Calculated properties

the learned potential PET-OMat (on structures that it relaxed and DFT didn't) predicts that LiFeO2 in Fd-3m (ion: Li, by: vacancy) has a migration barrier for Li by vacancies, by a learned potential of 0.28 eV and a migration barrier for Li by vacancies in all three directions, by a learned potential of 0.28 eV. the learned potential PET-OMat (on structures that it relaxed and DFT didn't) predicts that LiMnP in P4/nmm (ion: Li, by: vacancy) has a migration barrier for Li by vacancies, by a learned potential of 0.04 eV and a migration barrier for Li by vacancies in all three directions, by a learned potential of 0.72 eV. the learned potential PET-MAD (on structures that it relaxed and DFT didn't) predicts that Li6Zn4O7 in R3 (ion: Li, by: vacancy) has a migration barrier for Li by vacancies, by a learned potential of 0.58 eV and a migration barrier for Li by vacancies in all three directions, by a learned potential of 0.59 eV. the learned potential PET-MAD (on structures that it relaxed and DFT didn't) predicts that δ-lithium aluminium oxide (ion: Li, by: vacancy) has a migration barrier for Li by vacancies, by a learned potential of 1.03 eV and a migration barrier for Li by vacancies in all three directions, by a learned potential of 1.03 eV. the learned potential PET-MAD (on structures that it relaxed and DFT didn't) predicts that LS2 (Li₂Si₂O₅) in #37 (ion: Li, by: vacancy) has a migration barrier for Li by vacancies, by a learned potential of 0.40 eV. the learned potential PET-MAD (on structures that it relaxed and DFT didn't) predicts that lithium metagermanate (Li₂GeO₃) in #36 (ion: Li, by: vacancy) has a migration barrier for Li by vacancies, by a learned potential of 0.34 eV and a migration barrier for Li by vacancies in all three directions, by a learned potential of 1.08 eV.